PbTe7Zn6 (R3m), using the CdZn6Te7 cell parameters by GGA-PBEsol → mean electron mass 0.77 m_e
cubic CaSiO3 perovskite (Pm-3m), -0.75% biaxial strain in the (001) plane by AM05 → mean electron mass 0.39 m_e
BaGe3Te4 (Pm), +1.5% equibiaxial strain in (100) by TASK → mean electron mass 0.39 m_e
C9H9NO2 (P-1) by r²SCAN+D3(BJ)-ATM (remark: doubtful) → mean electron mass 1.51 m_e
BiSeI (P21/m), +1% biaxial strain in the (100) plane, other dimensions held by r²SCAN+D3(BJ) → mean electron mass 0.26 m_e
C2GeSi (P3m1), at p = 4 GPa by GFN1-xTB (tight binding) → mean electron mass 0.78 m_e
In3NbO7 (C2221) by r²SCAN → mean electron mass 0.29 m_e
C2KO2Rb (Cmcm), +1.5% uniaxial strain parallel to [010] by GGA-PBEsol → mean electron mass 0.65 m_e
Cs2N3Br (P4/mbm) by DFT-LDA (remark: doubtful) → mean electron mass 0.67 m_e
HgS2Se2Zn3 (Pmm2) by r²SCAN → mean electron mass 0.12 m_e
tin(II) oxalate (SnC2O4) (C2/c) by vdW-DF-cx (remark: doubtful) → mean electron mass 3.56 m_e
I2Br (C2), +1% uniaxial strain along [100], other dimensions held by HSE06+D3 (remark: doubtful: it relaxed to a cell whose proportions differ from the given one's by over 8%) → mean electron mass 0.97 m_e
AlH5Li2 (P4/mmm) by r²SCAN+SOC → mean electron mass 0.64 m_e
scandium thiophosphate (ScPS4) (P-1), -2.25% (001) biaxial strain, out-of-plane dimension fixed by rev-vdW-DF2 → mean electron mass 0.87 m_e
Ca4O5Zn (I4) by GGA-PBEsol → mean electron mass 0.41 m_e
Sr2AsBr (R-3m) by GGA-PBEsol (remark: doubtful) → mean electron mass 0.41 m_e